crystal & space group & system & method & remark & energy of substitution [eV] \\
\hline
TaMgN2 & I4_1/amd & O_N, 1/16 substitution & DFT (LDA) & doubtful: it includes the strain energy of another functional's geometry & -2.23 \\
CaSr2O3 & Fddd & Sb_Ca, 1/4 substitution & MACE-MPA-0 (machine-learned potential) & - & 4.38 \\
Zr2MgN3 & Pnma & Zn_Mg, 1/8 substitution & DFT-HSE06 & - & 2.26 \\
ZrScTe & P4/nmm & W_Sc, 1/8 substitution & DFT-r2SCAN & - & 3.89 \\